Simulation summary

According to GLLB-SC, a sheet of ZnGeBr6 has a calculated electronic band gap of 2.86 eV.